First-principles data

DFT-r2SCAN predicts that ScInN₂ in No. 25 has a mean electron effective mass of 0.34 m_e.
r2SCAN-L predicts that MoVC in Cmmm (remark: doubtful: it includes the strain energy of another functional's geometry) has a formation energy of -0.3 eV/atom.
AM05 predicts that Z-phase TaCrN in P4/nmm (-1.5% biaxial strain in the (001) plane) has a volume of 11 Å³/atom.
DFT (LDA) predicts that LaScGa₂ in No. 123 (+0.5% uniaxial strain along [001]) has a density of states within about 0.2 eV of the Fermi level of 0.593 states/eV per atom, a mean Fermi velocity of 3.667 10⁵ m/s, an energy relative to the unstrained cell of 0.134 meV/atom and a uniaxial stress, positive in tension of 0.425 GPa.